Computed values

Compound	Case	Method	Remark	Electric quadrupole coupling constant C_Q of the O-17 nucleus [MHz]
amorphous multicomponent oxide with In, Ga and Zn cations in a mole ratio of 2:3:1	O atom (bonded to 1 In and 2 Ga; 3.18 Å from the defect) at an O vacancy (charge +2; the missing O was bonded to 2 In, 1 Ga and 1 Zn; nearest metals Ga at 1.7 Å, Zn at 2.1 Å, In at 2.4 Å, In at 2.5 Å and In at 3.5 Å)	HSE06 on r2SCAN geometries	such values missed their lab check; a learned potential made the glass; includes a lasting rearrangement of the glass	4.48